Within r²SCAN, the (11-20) surface plane of rhombohedral Ga₂CS (space group R3m, rhombohedral) (10.5 Å thin film) is found to have an electron affinity χ of 3.91 eV.
The (11-20) surface plane of trigonal Al₂AsBi (space group P3m1, trigonal) (6.4 Å thin film) was studied in GGA-PBEsol, where its electron affinity χ equals 4.50 eV.
The (11-20) surface plane of rhombohedral GaAuTe₂ (space group R3m, rhombohedral) (6.7 Å thin film) was studied in GGA-PBEsol, where its electron affinity χ equals 4.74 eV.
A (010) slab of ordered Sr₀.₅Ca₀.₅H₂ (~14 Å thick, indexed on the ordered crystal's axes, outermost H replaced by Br) was studied in HSE, where its electron affinity χ equals 2.24 eV.
Within GGA-PBEsol, the (11-20) surface of Ga2AlSb3 (space group P3m1) (8.8 Å film) is found to have an electron affinity χ of 3.82 eV.
The (11-20) surface of MgCdZn2O4 (space group P3m1) (4.9 Å film) was studied in DFT-LDA, where its electron affinity χ equals 4.50 eV.
The (100) surface plane of tetragonal Ga₂InSb₃ (space group I-4m2, tetragonal) (4.4 Å thin film) was studied in DFT-LDA, where its electron affinity χ equals 4.24 eV.
The (110) surface plane of zinc-blende Sn₀.₅Ge₀.₅ (H-terminated 4.3 Å slab) was studied in GGA-PBEsol, where its electron affinity χ equals 3.38 eV.
Within SCAN, a 2D form of monoclinic ordered W₀.₅Mo₀.₅SSe (space group Cm, monoclinic) (layer number N = 1) (remark: doubtful) is found to have an electron affinity χ of 3.67 eV.
Within GGA-PBE, the (11-20) surface plane of trigonal Pb₃SSeTe (space group P3m1, trigonal) (6.6 Å thin film) is found to have an electron affinity χ of 3.93 eV.
The (001) surface of NaMgF3 (space group Pnma) (5.3 Å film) was studied in PBEsol+D3(BJ), where its electron affinity χ equals 2.03 eV.
Within HSE06@PBE, the (11-20) surface plane of rhombohedral ordered In₀.₅Al₀.₅P₀.₅Sb₀.₅ (space group R3m, rhombohedral) (8.6 Å thin film) is found to have an electron affinity χ of 3.68 eV.
A sheet of BiInSe2Te (space group R3m) (3 layers) was studied in HSE06@PBE (remark: doubtful), where its electron affinity χ equals 4.67 eV.
Within PBE+D3(BJ), a 2D form of trigonal Pb₃CaI₈ (space group P-3m1, trigonal) (2L) is found to have an electron affinity χ of 3.58 eV.
A 2D form of rhombohedral Sb₂SSeTe (space group R3m, rhombohedral) (2L) was studied in PBE+D3(BJ) (remark: doubtful), where its electron affinity χ equals 4.47 eV.
Within rSCAN, a 2D form of MnCdCl₄ is found to have an electron affinity χ of 3.82 eV.